DFT results

| Formula | Space group | Theory | Result |
|---|---|---|---|
| niobium nickel carbide (Nb4NiC2) | Cmcm, no. 63 | r²SCAN | L* (CIELAB colour) 77; a* (CIELAB colour) 2; b* (CIELAB color) 2; C*ab 3 |
| cesium molybdenum iodide (Cs2MoI6) | Fm-3m, no. 225 | r²SCAN | mean Mo spin magnetic moment including the spin polarization it induces 2.03 Bohr magnetons |
| Pt2Se3S | P-3m1 | HSE | calculated smallest direct gap 0.86 eV; calculated Eg (with SOC) 0.36 eV; calculated min. direct gap (incl. SOC) 0.88 eV |
| BaSrF2 | R-3m | r²SCAN | calculated band gap 0.0 eV |
| La3Ag9Au2 | Immm | r²SCAN | Drude plasma energy ħΩ_p 3.41 eV; vF,rms 4.43 ×10⁵ m/s; ρλ 20.4 ×10⁻¹⁶ Ω m²; smallest principal plasma frequency 2.79 eV; maximum Drude plasma frequency 4.24 eV; ρλ product along the best axis 13.8 ×10⁻¹⁶ Ω m² |
| Ca-La-Ga compound CaLaGa | P63/mmc, no. 194 | r²SCAN | Fermi-level DOS projected onto Ca 3d orbitals (per eV per Ca atom) 0.052; Fermi-level DOS projected onto La 5d orbitals (per eV per La atom) 0.15; Fermi-level DOS projected onto La 4f orbitals (per eV per La atom) 0.019; Fermi-level DOS projected onto Ga 4s orbitals (per eV per Ga atom) 0.003; Fermi-level DOS projected onto Ga 4p orbitals (per eV per Ga atom) 0.086 |
| CeZr2MoO8 | Cmmm | r2SCAN+U | electric field gradient Vzz at Zr 8.63 ×10²¹ V/m²; Zr quadrupolar asymmetry parameter ηQ 0.07; Zr NQCC (absolute value) 36.7 MHz; Zr NQR frequency ν_NQR (highest line) 11.0 MHz; electric field gradient Vzz at Mo -17.6 ×10²¹ V/m²; Mo quadrupolar asymmetry parameter ηQ 0.07 |
| Ba3TeS2 | P-3m1 | r2SCAN+rVV10 | B/G 1.75; compressional wave velocity 3.94 km s⁻¹; transverse sound velocity 2.24 km s⁻¹; mean acoustic wave velocity 2.49 km s⁻¹; T_Debye 225 K; κL,min 0.43 W/m·K |